Formula  Case  Method  Remark  Impurity scattering potential for electrons (rms matrix element times cell volume) at q = 0.88 Å⁻¹ and 0.00 eV from the conduction band edge [eV Å³]
diamond:Sb (Fd-3m host, 1.56% Sb occupancy of the C sites, 2.8×10²¹ dopants per cm³)  periodic neutral impurities, r2SCAN lattice of the undoped host, spin-orbit coupling neglected  LAK on r²SCAN geometries  not checked against measurements  47